First-principles data

## Al(NMe2)3 adsorbed on TiN(111), with a full layer of NH in the places of the next N, 1.08 intact molecules per nm²
vdW-DF2 results
remark: an idealized termination
min. d(Al–N), adsorbate Al to surface N: 2.03 angstrom